Calculated properties

Compound	Symmetry	Theory	Density of states within about 0.2 eV of the Fermi level [states/eV per atom]
trigonal Bi2ZrCu2	P-3m1, #164	LAK	0.363